Computed values

GGA-PBEsol predicts that NiVLa2O6 (R-3) (remark: not the ground state) has a volume of 11.5 Å³ per atom.
r2SCAN meta-GGA predicts that Ga2Ca3O6 (I4/mmm) has a volume of 12.3 Å³ per atom.